Relaxed structures from a DFT study of interstitial C near the interface of nitrided SiO2 on the polar faces of 4H-SiC

They can include metastable forms and reference structures, such as a clean host or a free molecule. Learned potentials proposed many of the starting structures, and made any amorphous part.

A periodic cell (C84H3N13O62Si122), relaxed in r2SCAN:
284
Lattice="11.0972 0 0 -0.4268 11.089 0 -0.4669 -0.38 26.8402" pbc="T T T"
C 7.96 0.667 0.582
C 2.031 2.064 0.707
C 10.115 2.943 0.735
C 3.277 7.288 0.699
C 0.209 7.97 0.691
C 6.348 6.509 0.753
N 5.003 1.377 0.935
C 1.22 5.063 0.87
N 8.373 8.783 0.9
N 5.401 9.56 0.879
N 2.45 10.252 0.945
N 10.54 10.973 0.893
N 7.097 3.595 0.982
N 4.194 4.284 0.976
N 9.25 5.823 1.004
Si 9.721 1.134 1.283
Si 5.025 7.846 1.275
Si 1.993 8.556 1.343
Si 10.043 9.294 1.309
Si 7.094 9.991 1.284
Si 1.575 0.327 1.355
Si 6.674 1.893 1.377
Si 3.757 2.59 1.369
Si 0.758 3.333 1.407
Si 8.779 4.136 1.425
Si 5.843 4.774 1.436
Si 2.945 5.515 1.435
Si 8.049 7.073 1.41
Si 4.138 10.755 1.369
Si -0.157 6.256 1.458
C 1.576 0.38 3.247
C 9.68 1.137 3.2
C 4.993 7.768 3.199
C 1.992 8.499 3.237
C 10.123 9.243 3.218
C 7.124 10.02 3.204
C 6.706 1.854 3.258
C 3.711 2.591 3.263
C 0.739 3.333 3.279
C 8.834 4.085 3.293
C 5.857 4.825 3.303
C 2.883 5.563 3.3
C -0.119 6.292 3.313
C 7.981 7.054 3.284
C 4.14 10.732 3.256
Si 8.835 10.49 3.848
Si 6.273 0.136 3.889
Si 3.284 0.869 3.894
Si 0.295 1.605 3.878
Si 8.408 2.352 3.89
Si 5.424 3.09 3.906
Si 2.449 3.828 3.91
Si 10.547 4.564 3.917
Si 7.558 5.326 3.921
Si 4.584 6.061 3.908
Si 1.591 6.788 3.91
Si 9.69 7.54 3.908
Si 6.697 8.291 3.868
Si 3.711 9.003 3.868
Si 0.721 9.742 3.877
C 6.275 0.136 5.788
C 3.289 0.872 5.789
C 0.299 1.608 5.774
C 8.413 2.351 5.784
C 5.431 3.093 5.793
C 2.445 3.833 5.795
C 10.549 4.57 5.798
C 7.559 5.322 5.803
C 4.581 6.062 5.796
C 1.588 6.791 5.8
C 9.689 7.537 5.795
C 6.695 8.279 5.776
C 3.713 9.002 5.777
C 0.727 9.737 5.775
C 8.836 10.482 5.756
Si 1.581 0.371 6.398
Si 9.69 1.111 6.394
Si 6.707 1.859 6.418
Si 3.726 2.6 6.412
Si 0.735 3.335 6.406
Si 8.835 4.083 6.406
Si 5.853 4.823 6.423
Si 2.876 5.562 6.415
Si -0.127 6.304 6.411
Si 7.98 7.048 6.42
Si 4.995 7.782 6.421
Si 2.008 8.513 6.423
Si 10.118 9.259 6.411
Si 7.129 9.997 6.408
Si 4.14 10.728 6.415
C 1.585 0.367 8.28
C 9.691 1.106 8.275
C 6.708 1.863 8.308
C 3.733 2.604 8.292
C 0.737 3.338 8.289
C 8.83 4.09 8.28
C 5.85 4.822 8.313
C 2.879 5.563 8.296
C -0.131 6.309 8.289
C 7.983 7.045 8.314
C 4.994 7.778 8.314
C 2.007 8.512 8.322
C 10.12 9.261 8.307
C 7.128 9.995 8.303
C 4.14 10.728 8.313
Si -0.115 -0.104 8.936
Si 7.988 0.63 8.936
Si 4.998 1.368 8.941
Si 2.035 2.081 8.89
Si 10.095 2.839 8.869
Si 7.133 3.594 8.938
Si 1.165 5.096 8.892
Si 9.27 5.806 8.934
Si 6.274 6.548 8.948
Si 8.414 8.773 8.942
Si 5.422 9.496 8.949
Si 4.146 4.328 8.95
Si 3.289 7.28 8.959
Si 0.293 8.023 8.953
Si 2.431 10.237 8.956
C 10.089 2.838 10.719
C -0.107 -0.095 10.842
C 7.99 0.635 10.835
C 4.995 1.369 10.838
C 2.047 2.071 10.752
C 7.141 3.599 10.834
C 1.168 5.108 10.755
C 9.274 5.804 10.838
C 6.277 6.547 10.845
C 8.417 8.781 10.838
C 4.149 4.331 10.861
C 3.282 7.273 10.868
C 0.282 8.02 10.864
C 5.417 9.487 10.851
C 2.426 10.232 10.87
Si 0.735 3.337 11.159
Si 9.712 1.146 11.441
Si 6.702 1.875 11.447
Si 8.869 4.067 11.442
Si 7.993 7.05 11.443
Si 1.592 0.397 11.507
Si 3.707 2.603 11.468
Si 5.868 4.824 11.485
Si 2.847 5.543 11.496
Si -0.117 6.279 11.494
Si 4.989 7.754 11.5
Si 1.987 8.498 11.494
Si 10.121 9.284 11.482
Si 7.122 10.002 11.462
Si 4.143 10.729 11.469
C 0.738 3.331 12.884
C 9.729 1.174 13.34
C 6.687 1.887 13.318
C 8.002 7.061 13.309
C 3.692 2.614 13.379
C 8.905 4.054 13.361
C 5.908 4.835 13.402
C 2.828 5.507 13.437
C 4.972 7.726 13.424
C 1.971 8.49 13.381
C 10.117 9.317 13.393
C 7.114 10.012 13.351
C 4.141 10.716 13.36
C 1.595 0.42 13.5
C -0.123 6.256 13.451
Si 0.361 1.842 13.908
Si 8.41 2.363 13.93
Si 2.216 3.739 13.9
Si -0.37 4.386 13.909
Si 7.667 5.333 13.932
Si 3.688 8.988 13.938
Si 6.26 0.164 13.958
Si 3.337 0.891 14.015
Si 5.426 3.131 14
Si 9.682 7.587 13.963
Si 6.703 8.266 13.981
Si 8.808 10.558 13.954
Si 4.555 5.966 14.066
Si 1.572 6.738 14.094
Si 0.722 9.749 14.08
C 0.737 3.303 15.205
O 7.965 5.451 15.547
H 6.717 8.259 15.462
O 3.641 0.97 15.641
O 8.394 2.202 15.57
O 3.493 8.954 15.563
O 8.56 10.748 15.59
N 6.308 0.415 15.705
O 4.552 5.682 15.708
N 9.516 7.779 15.676
N 5.377 3.106 15.764
N 0.741 9.44 15.832
N 1.642 6.808 15.874
Si 7.931 0.766 16.203
Si 5.058 1.467 16.306
H 0.721 3.278 16.294
Si 2.142 8.451 16.308
Si 9.002 6.322 16.436
Si 5.011 4.497 16.746
O 10.374 5.452 16.714
Si -0.618 8.783 16.708
Si 0.624 6.269 17.192
O 6.126 5.176 17.724
O 0.043 7.699 17.737
O 7.942 0.896 17.782
O 3.913 3.93 17.844
O 8.238 6.774 17.755
O 2.611 8.437 17.834
O 9.742 9.689 17.831
O 4.897 1.517 17.922
Si 6.88 6.365 18.515
O 1.178 5.67 18.618
O 5.963 7.7 18.639
O 0.279 0.631 18.847
Si 3.985 2.587 18.767
O 2.502 1.985 18.994
Si 9.991 10.458 19.227
Si 7.624 0.41 19.281
O 6.015 10.379 19.297
Si 2.5 8.86 19.375
O 2.095 10.424 19.4
Si 1.718 0.727 19.596
Si 5.568 8.858 19.704
O 8.984 -0.255 19.81
O 7.438 5.855 19.936
Si 0.706 6.39 20.037
O 3.985 8.777 20.005
O 7.431 1.758 20.148
O 10.164 6.247 20.127
O 1.462 7.846 20.108
O 4.619 2.8 20.227
O -0.408 9.778 20.561
Si 8.811 5.568 20.748
O 8.93 3.939 20.85
O 6.354 8.474 21.06
O 1.396 0.826 21.196
Si 7.916 2.765 21.333
O 1.228 5.662 21.396
Si 5.126 2.652 21.753
Si 0.154 10.645 21.834
O 6.538 3.441 21.868
O 5.457 1.122 22.193
O 8.577 6.187 22.212
O 7.496 10.549 22.226
Si 6.596 9.234 22.45
O 8.657 1.925 22.515
O 3.974 3.178 22.739
O 10.468 0.056 22.756
O 1.149 9.836 22.826
Si 8.938 0.413 23.027
Si 1.332 5.825 22.997
O 5.187 9.732 23.063
O 2.432 6.927 23.439
O 7.38 8.254 23.427
Si 5.2 0.152 23.46
Si 7.735 6.683 23.477
O 1.82 4.41 23.593
O 6.356 5.854 23.621
O 3.626 0.188 23.716
O -0.055 6.263 23.698
Si 3.197 3.704 24.044
Si 1.972 10.334 24.136
O 8.65 0.187 24.623
O 7.279 3.464 24.72
O 6.018 0.577 24.806
O 4.204 4.738 24.773
Si 5.314 5.908 24.84
O 8.654 6.585 24.786
O 4.601 7.373 24.82
Si 2.999 7.542 24.817
O 2.546 9.07 24.939
O 1.499 0.152 25.119
O 2.708 2.541 25.065
Si 10.169 6.169 25.059
O 0.019 2.241 25.17
C 7.999 2.629 25.226
O 10.132 4.599 25.467
Si 7.446 0.804 25.562
Si 1.466 1.677 25.668
Si 9.817 3.034 25.747
O 2.487 6.709 26.126
O -0.283 7.258 26.104
O 6.168 5.852 26.208
H 0.812 4.709 26.622

A periodic cell (C84H3N13O62Si122, charge -1, net moment 1 μB), relaxed in r2SCAN:
284
Lattice="11.0972 0 0 -0.4268 11.089 0 -0.4669 -0.38 26.8402" pbc="T T T"
C 7.06 2.779 0.121
C 7.995 0.457 0.635
C 2.026 2.029 0.705
C 10.119 2.926 0.706
N 7.284 4.055 0.686
C 3.31 7.25 0.709
C 0.258 7.953 0.705
C 6.348 6.582 0.783
N 4.862 1.169 0.938
C 1.256 5.025 0.881
N 8.417 8.709 0.916
N 5.387 9.498 0.908
N 10.546 10.929 0.891
N 4.249 4.226 0.967
N 9.354 5.886 1.021
N 2.411 10.166 0.954
Si 1.562 0.281 1.343
Si 9.663 1.062 1.252
Si 6.58 1.504 1.279
Si 5.03 7.829 1.329
Si 10.065 9.259 1.307
Si 7.129 9.904 1.278
Si 3.766 2.511 1.353
Si 0.756 3.291 1.395
Si 8.886 4.223 1.364
Si 5.879 4.834 1.402
Si 2.985 5.46 1.423
Si 8.089 7.054 1.425
Si 1.998 8.494 1.356
Si 4.074 10.626 1.392
Si -0.086 6.26 1.476
C 1.581 0.338 3.245
C 9.691 1.095 3.191
C 6.688 1.807 3.187
C 4.998 7.72 3.24
C 10.136 9.203 3.224
C 7.127 9.945 3.223
C 3.717 2.543 3.251
C 0.745 3.292 3.273
C 8.845 4.057 3.251
C 5.884 4.782 3.277
C 2.904 5.516 3.297
C -0.091 6.257 3.331
C 7.997 7.01 3.301
C 2.003 8.446 3.255
C 4.131 10.657 3.282
Si 8.402 2.31 3.819
Si 8.836 10.449 3.837
Si 6.277 0.081 3.87
Si 3.289 0.82 3.887
Si 0.294 1.564 3.866
Si 5.435 3.041 3.858
Si 2.457 3.781 3.895
Si 10.556 4.522 3.904
Si 7.578 5.283 3.908
Si 4.601 6.008 3.907
Si 1.612 6.74 3.921
Si 9.705 7.501 3.912
Si 6.708 8.241 3.889
Si 3.714 8.947 3.898
Si 0.73 9.7 3.876
C 8.409 2.316 5.746
C 6.278 0.099 5.78
C 3.292 0.835 5.788
C 0.303 1.571 5.771
C 5.436 3.056 5.768
C 2.449 3.794 5.789
C 10.552 4.532 5.793
C 7.565 5.283 5.798
C 4.59 6.016 5.799
C 1.599 6.75 5.812
C 9.697 7.501 5.802
C 6.7 8.235 5.795
C 3.715 8.958 5.801
C 0.734 9.7 5.78
C 8.84 10.445 5.755
Si 1.583 0.337 6.393
Si 9.688 1.079 6.372
Si 6.711 1.825 6.393
Si 3.733 2.564 6.396
Si 0.738 3.297 6.396
Si 8.836 4.041 6.388
Si 5.861 4.779 6.412
Si 2.884 5.52 6.413
Si -0.122 6.265 6.407
Si 7.986 7.007 6.419
Si 5.001 7.738 6.427
Si 2.011 8.475 6.429
Si 10.121 9.225 6.407
Si 7.133 9.961 6.401
Si 4.144 10.692 6.41
C 1.585 0.337 8.28
C 9.689 1.078 8.265
C 6.709 1.833 8.297
C 3.736 2.574 8.285
C 0.738 3.308 8.286
C 8.831 4.056 8.272
C 5.853 4.789 8.309
C 2.881 5.529 8.298
C -0.13 6.277 8.29
C 7.985 7.011 8.317
C 4.994 7.743 8.321
C 2.005 8.48 8.331
C 10.12 9.231 8.309
C 7.128 9.965 8.303
C 4.141 10.697 8.313
Si 7.987 0.602 8.926
Si 5 1.339 8.932
Si 2.037 2.052 8.883
Si 10.095 2.809 8.861
Si 7.135 3.562 8.928
Si 4.148 4.297 8.945
Si 1.166 5.065 8.89
Si 9.271 5.773 8.93
Si 6.276 6.515 8.945
Si 8.413 8.743 8.938
Si 5.421 9.466 8.945
Si -0.544 10.958 8.928
Si 3.288 7.249 8.959
Si 0.291 7.993 8.953
Si 2.43 10.208 8.954
C 10.086 2.815 10.716
C -0.111 -0.117 10.84
C 7.987 0.613 10.831
C 4.992 1.345 10.834
C 2.044 2.049 10.75
C 7.139 3.575 10.83
C 1.164 5.085 10.756
C 9.272 5.779 10.839
C 6.275 6.523 10.845
C 8.412 8.758 10.838
C 4.147 4.307 10.86
C 3.277 7.249 10.871
C 0.277 7.996 10.867
C 5.412 9.464 10.851
C 2.422 10.208 10.87
Si 0.731 3.314 11.156
Si 9.708 1.124 11.436
Si 6.699 1.853 11.442
Si 8.865 4.043 11.439
Si 7.99 7.027 11.442
Si 1.588 0.376 11.502
Si 3.705 2.58 11.464
Si 5.866 4.801 11.479
Si 2.843 5.52 11.494
Si -0.122 6.256 11.495
Si 4.985 7.733 11.495
Si 1.982 8.476 11.494
Si 10.116 9.261 11.479
Si 7.117 9.981 11.458
Si 4.138 10.707 11.466
C 0.731 3.315 12.883
C 9.722 1.157 13.338
C 6.68 1.872 13.315
C 7.997 7.045 13.311
C 3.687 2.599 13.377
C 8.898 4.038 13.363
C 5.903 4.82 13.396
C 2.82 5.491 13.438
C 4.964 7.713 13.419
C 1.962 8.473 13.383
C 10.108 9.301 13.392
C 7.104 9.997 13.35
C 4.132 10.699 13.361
C 1.588 0.404 13.498
C -0.131 6.241 13.459
Si 0.354 1.825 13.906
Si 8.403 2.346 13.926
Si 2.21 3.723 13.898
Si -0.378 4.37 13.91
Si 7.66 5.319 13.934
Si 3.678 8.971 13.941
Si 6.248 0.151 13.957
Si 3.33 0.877 14.013
Si 5.421 3.12 13.998
Si 9.673 7.575 13.973
Si 6.694 8.251 13.978
Si 8.799 10.542 13.951
Si 4.55 5.956 14.053
Si 1.564 6.724 14.101
Si 0.711 9.735 14.079
C 0.729 3.288 15.206
H 6.703 8.244 15.46
O 3.632 0.969 15.639
O 8.388 2.185 15.566
O 7.944 5.447 15.552
O 3.478 8.936 15.566
O 8.546 10.73 15.589
N 6.289 0.413 15.703
O 4.553 5.694 15.695
N 9.495 7.785 15.686
N 5.375 3.112 15.763
N 0.723 9.435 15.831
N 1.625 6.802 15.885
Si 7.916 0.752 16.198
Si 5.045 1.474 16.309
H 0.713 3.264 16.295
Si 2.122 8.45 16.317
Si 8.964 6.332 16.45
Si 4.99 4.512 16.739
O 10.336 5.458 16.733
Si -0.637 8.795 16.723
Si 0.596 6.268 17.2
O 8.173 6.799 17.75
O 0.02 7.7 17.738
O 7.917 0.875 17.772
O 3.849 3.944 17.785
O 6.066 5.209 17.753
O 2.575 8.478 17.847
O 4.861 1.544 17.922
O 9.763 9.708 17.865
Si 6.83 6.399 18.547
O 1.154 5.678 18.625
Si 3.94 2.628 18.746
O 5.924 7.731 18.732
O 0.217 0.684 18.888
O 2.47 2.01 19.007
Si 7.578 0.416 19.276
O 5.956 10.402 19.308
Si 9.958 10.489 19.272
Si 2.439 8.899 19.391
O 2.017 10.458 19.417
Si 1.662 0.774 19.631
O 8.922 -0.274 19.804
Si 5.506 8.902 19.784
O 7.408 5.897 19.96
Si 0.674 6.404 20.042
O 3.915 8.818 20.035
O 7.392 1.793 20.089
O 10.133 6.266 20.118
O 1.4 7.874 20.105
O 4.588 2.948 20.177
O -0.452 9.856 20.634
O 8.892 3.961 20.806
Si 8.787 5.587 20.756
O 1.345 0.905 21.226
O 6.229 8.575 21.181
Si 7.905 2.764 21.297
O 1.207 5.673 21.389
Si 5.092 2.673 21.689
O 6.527 3.406 21.877
Si 0.129 10.722 21.911
O 5.323 1.09 21.973
O 8.581 6.195 22.226
O 7.621 10.505 22.282
O 8.703 1.911 22.397
Si 6.612 9.294 22.572
O 3.981 3.18 22.736
O 1.211 9.92 22.815
O 10.488 0.097 22.908
Si 1.322 5.84 22.994
Si 8.932 0.477 23.123
O 5.316 9.923 23.296
Si 5.244 0.364 23.433
O 2.371 6.985 23.424
Si 7.755 6.654 23.52
O 7.319 8.197 23.482
O 1.858 4.442 23.582
O 6.447 5.72 23.697
O -0.072 6.248 23.689
O 3.68 0.282 23.772
Si 3.214 3.708 24.051
Si 2.04 10.392 24.136
O 6.068 1.226 24.522
O 4.613 7.361 24.598
O 8.479 0.409 24.674
O 4.243 4.715 24.792
Si 5.32 5.918 24.829
O 8.691 6.577 24.816
Si 3.028 7.575 24.775
O 2.615 9.111 24.913
O 8.387 2.803 25.037
O 1.527 0.159 25.124
O 2.695 2.565 25.074
Si 10.206 6.16 25.085
O 0.022 2.246 25.155
Si 7.411 1.48 25.483
O 10.212 4.603 25.503
Si 1.457 1.682 25.669
Si 9.816 3.044 25.727
O 2.595 6.737 26.11
O -0.215 7.245 26.112
O 6.114 6.032 26.218
H 0.832 4.679 26.634

A periodic cell (C84H3N13O62Si122), relaxed in r2SCAN:
284
Lattice="11.0972 0 0 -0.4268 11.089 0 -0.4669 -0.38 26.8402" pbc="T T T"
C 7.065 2.789 0.125
C 7.979 0.582 0.585
C 2.02 2.036 0.703
C 10.15 2.942 0.712
N 7.304 3.949 0.744
C 3.305 7.253 0.697
C 0.248 7.966 0.689
C 6.364 6.532 0.765
N 4.817 1.166 0.925
C 1.258 5.04 0.872
N 8.396 8.754 0.894
N 5.388 9.51 0.889
N 2.396 10.169 0.947
N 10.533 10.953 0.886
N 4.25 4.22 0.975
N 9.355 5.909 0.996
Si 1.555 0.291 1.344
Si 9.692 1.105 1.272
Si 6.476 1.521 1.312
Si 5.033 7.821 1.301
Si 1.989 8.497 1.349
Si 10.059 9.278 1.298
Si 7.111 9.948 1.26
Si 3.733 2.518 1.365
Si 0.773 3.307 1.398
Si 8.956 4.251 1.358
Si 2.98 5.474 1.427
Si 8.086 7.079 1.41
Si 4.048 10.615 1.389
Si 5.85 4.822 1.46
Si -0.08 6.281 1.468
C 1.572 0.347 3.239
C 9.682 1.113 3.186
C 6.666 1.824 3.18
C 8.835 4.074 3.229
C 4.998 7.728 3.216
C 1.995 8.454 3.246
C 10.128 9.217 3.211
C 7.123 9.98 3.195
C 3.705 2.55 3.254
C 0.743 3.305 3.271
C 5.878 4.788 3.3
C 2.901 5.525 3.295
C -0.097 6.269 3.32
C 7.993 7.03 3.281
C 4.122 10.664 3.272
Si 8.392 2.327 3.816
Si 8.833 10.464 3.835
Si 6.262 0.089 3.874
Si 3.277 0.825 3.892
Si 0.293 1.578 3.869
Si 5.414 3.05 3.88
Si 2.45 3.793 3.905
Si 10.556 4.537 3.902
Si 7.576 5.304 3.909
Si 4.592 6.026 3.914
Si 1.606 6.75 3.922
Si 9.702 7.516 3.907
Si 6.703 8.26 3.872
Si 3.707 8.951 3.891
Si 0.723 9.708 3.874
C 8.399 2.33 5.734
C 8.834 10.457 5.744
C 6.271 0.111 5.772
C 3.285 0.843 5.785
C 0.296 1.582 5.765
C 5.427 3.065 5.772
C 2.444 3.804 5.789
C 10.544 4.542 5.783
C 7.562 5.296 5.789
C 4.584 6.029 5.796
C 1.592 6.758 5.806
C 9.691 7.512 5.791
C 6.695 8.251 5.777
C 3.71 8.966 5.79
C 0.728 9.709 5.773
Si 1.576 0.345 6.394
Si 9.681 1.091 6.371
Si 6.704 1.836 6.398
Si 3.724 2.572 6.404
Si 0.732 3.308 6.398
Si 8.83 4.054 6.389
Si 5.856 4.792 6.415
Si 2.877 5.531 6.418
Si -0.128 6.276 6.407
Si 7.982 7.022 6.416
Si 4.997 7.751 6.426
Si 2.005 8.484 6.429
Si 10.116 9.236 6.407
Si 7.128 9.973 6.4
Si 4.137 10.7 6.411
C 1.579 0.345 8.275
C 9.683 1.087 8.257
C 6.704 1.842 8.292
C 3.731 2.582 8.284
C 0.732 3.317 8.28
C 8.825 4.065 8.266
C 5.848 4.798 8.304
C 2.877 5.538 8.295
C -0.136 6.285 8.284
C 7.98 7.021 8.308
C 4.991 7.753 8.314
C 2.001 8.489 8.324
C 10.114 9.24 8.301
C 7.123 9.974 8.295
C 4.136 10.705 8.307
Si -0.123 -0.123 8.927
Si 7.982 0.61 8.926
Si 4.995 1.346 8.933
Si 2.03 2.06 8.884
Si 10.09 2.818 8.861
Si 7.13 3.57 8.93
Si 4.143 4.305 8.947
Si 1.161 5.074 8.89
Si 9.265 5.782 8.929
Si 6.271 6.524 8.945
Si 8.408 8.752 8.937
Si 5.417 9.475 8.945
Si 3.284 7.258 8.959
Si 0.286 8.001 8.951
Si 2.425 10.216 8.953
C 2.04 2.055 10.746
C 10.082 2.821 10.712
C -0.116 -0.111 10.834
C 7.983 0.619 10.826
C 4.989 1.352 10.83
C 7.135 3.582 10.826
C 1.16 5.092 10.752
C 9.267 5.785 10.833
C 6.271 6.529 10.84
C 8.409 8.764 10.832
C 5.409 9.47 10.845
C 4.144 4.314 10.856
C 3.274 7.256 10.865
C 0.273 8.003 10.861
C 2.418 10.215 10.865
Si 0.727 3.32 11.155
Si 9.704 1.13 11.436
Si 6.695 1.859 11.442
Si 8.861 4.05 11.44
Si 7.986 7.033 11.441
Si 1.583 0.382 11.501
Si 3.701 2.587 11.464
Si 5.862 4.807 11.481
Si 2.84 5.526 11.494
Si -0.126 6.263 11.494
Si 4.981 7.738 11.496
Si 1.978 8.482 11.492
Si 10.112 9.268 11.477
Si 7.114 9.986 11.457
Si 4.135 10.713 11.464
C 0.728 3.319 12.88
C 9.719 1.161 13.336
C 6.677 1.876 13.312
C 7.994 7.05 13.307
C 7.102 10.001 13.345
C 3.684 2.603 13.374
C 8.895 4.042 13.361
C 5.9 4.824 13.396
C 2.818 5.495 13.435
C 4.962 7.716 13.417
C 1.96 8.478 13.377
C 10.105 9.305 13.387
C 4.13 10.704 13.355
C 1.585 0.409 13.493
C -0.134 6.245 13.454
Si 0.351 1.829 13.904
Si 8.4 2.35 13.928
Si 2.207 3.727 13.896
Si -0.38 4.375 13.909
Si 7.657 5.324 13.934
Si 3.676 8.976 13.937
Si 6.246 0.153 13.954
Si 3.327 0.88 14.01
Si 5.418 3.122 13.999
Si 9.67 7.579 13.97
Si 6.692 8.255 13.977
Si 8.796 10.545 13.951
Si 4.547 5.957 14.057
Si 1.562 6.729 14.097
Si 0.709 9.739 14.076
C 0.728 3.291 15.203
O 7.946 5.452 15.549
H 6.703 8.249 15.458
O 3.628 0.968 15.635
O 8.384 2.185 15.568
O 3.478 8.941 15.56
O 8.545 10.732 15.587
N 6.288 0.41 15.698
O 4.548 5.687 15.698
N 9.495 7.786 15.682
N 5.371 3.109 15.763
N 0.724 9.437 15.825
N 1.628 6.805 15.878
Si 7.913 0.75 16.2
Si 5.043 1.468 16.306
H 0.713 3.265 16.292
Si 2.123 8.454 16.312
Si 8.971 6.332 16.447
Si 4.996 4.506 16.744
O 10.344 5.457 16.722
Si -0.634 8.794 16.718
Si 0.601 6.268 17.192
O 6.082 5.205 17.743
O 0.022 7.697 17.734
O 7.907 0.867 17.775
O 3.875 3.936 17.812
O 8.19 6.794 17.754
O 2.575 8.482 17.841
O 4.866 1.526 17.92
O 9.768 9.709 17.859
Si 6.847 6.385 18.547
O 1.165 5.675 18.614
O 5.943 7.716 18.744
Si 3.96 2.609 18.757
O 0.237 0.678 18.888
O 2.484 2.01 19.022
Si 7.59 0.404 19.283
O 5.974 10.385 19.334
Si 9.974 10.484 19.265
Si 2.447 8.893 19.387
O 2.036 10.454 19.43
Si 1.677 0.769 19.635
O 8.944 -0.268 19.805
Si 5.513 8.884 19.791
O 7.427 5.863 19.954
Si 0.688 6.396 20.032
O 3.921 8.801 20.03
O 7.403 1.776 20.109
O 10.149 6.245 20.119
O 1.407 7.867 20.102
O 4.621 2.883 20.195
O -0.436 9.842 20.626
O 8.919 3.936 20.826
Si 8.805 5.561 20.75
O 1.357 0.893 21.233
O 6.207 8.544 21.203
Si 7.924 2.745 21.312
O 1.227 5.666 21.383
Si 5.125 2.649 21.709
O 6.55 3.402 21.894
Si 0.145 10.703 21.902
O 5.393 1.084 22.064
O 8.594 6.176 22.221
O 7.622 10.48 22.257
O 8.703 1.888 22.43
Si 6.618 9.273 22.575
O 3.993 3.157 22.737
O 1.226 9.906 22.818
O 10.5 0.066 22.904
Si 1.343 5.824 22.984
Si 8.943 0.433 23.107
O 5.345 9.898 23.347
O 2.422 6.943 23.426
Si 5.269 0.334 23.502
Si 7.761 6.64 23.503
O 7.34 8.185 23.486
O 1.854 4.416 23.576
O 6.44 5.718 23.683
O -0.043 6.246 23.694
O 3.697 0.258 23.804
Si 3.213 3.688 24.038
Si 2.048 10.369 24.141
O 8.493 0.305 24.662
O 6.063 1.147 24.664
O 4.632 7.345 24.701
O 4.236 4.7 24.785
Si 5.329 5.886 24.829
O 8.689 6.548 24.808
Si 3.035 7.549 24.786
O 2.614 9.083 24.92
O 1.542 0.136 25.141
O 0.037 2.223 25.149
O 2.709 2.551 25.078
O 8.402 2.688 25.097
Si 10.209 6.145 25.07
Si 7.466 1.332 25.542
O 10.197 4.58 25.482
Si 1.473 1.665 25.662
Si 9.839 3.018 25.721
O 2.558 6.714 26.112
O -0.228 7.236 26.107
O 6.146 5.891 26.219
H 0.838 4.688 26.624
